Simulation summary

According to r2SCAN+rVV10, a freestanding (110)-oriented tetragonal ZrO₂ (P42/nmc) thin film with a thickness of 6 cation layers (indexed on a 3.6 × 3.6 × 5.2 Å cell, with 1 × (3 O replaced by 2 N) on each face per 26 Å² cell) (remark: not checked against measurements; it may have no barrier to the lower form; only metastable) has an in-plane surface stress τ in the direction of the 5.08 Å cell vector (positive in tension) of -2.97 N/m, a surface stress τ transverse to the 5.08 Å unit-cell edge (τ > 0 tensile) of 0.95 N/m and an unsigned shear surface stress along the cell's 5.08 Å side of 0.30 N/m.